{"compound": "cubic As₂Ca₄Se", "space_group": "Fd-3m", "method": "r2SCAN+rVV10", "electron density-of-states effective mass [m_0]": 0.41, "CB effective density of states at 300 K [per cm³]": 6.7e+18, "energy separation between the two lowest conduction bands [eV]": 1.04, "hole mass [m_0]": 2.9, "DOS effective mass m*_DOS (holes) [m_0]": 20, "hole effective density of states (Nv) at 300 K [per cm³]": 2.3e+21}
{"compound": "defect chalcopyrite CdIn₂Se₄", "method": "r2SCAN+rVV10", "electron density-of-states effective mass [m_0]": 0.15, "CB effective density of states at 300 K [per cm³]": 1.4e+18, "energy separation between the two lowest conduction bands [eV]": 1.70, "hole mass [m_0]": 0.78, "DOS effective mass m*_DOS (holes) [m_0]": 1.7, "hole effective density of states (Nv) at 300 K [per cm³]": 5.5e+19}
{"compound": "monoclinic lithium uranium fluoride (LiUF₄)", "space_group": "C2/c", "method": "r2SCAN+U", "electron density-of-states effective mass [m_0]": 0.70, "CB effective density of states at 300 K [per cm³]": 1.5e+19, "CB1–CB2 separation within the CBM spin channel [eV]": 0.15, "DOS effective mass m*_DOS (holes) [m_0]": 45, "hole effective density of states (Nv) at 300 K [per cm³]": 7.5e+21, "splitting between the top valence band and the next same-spin band [eV]": 0.00}
{"compound": "cubic magnesium copper phosphide (MgCuP)", "space_group": "F-43m", "method": "r²SCAN", "electron density-of-states effective mass [m_0]": 1.3, "CB effective density of states at 300 K [per cm³]": 3.6e+19, "energy separation between the two lowest conduction bands [eV]": 0.48, "hole mass [m_0]": 0.46, "DOS effective mass m*_DOS (holes) [m_0]": 1.6, "hole effective density of states (Nv) at 300 K [per cm³]": 5.3e+19}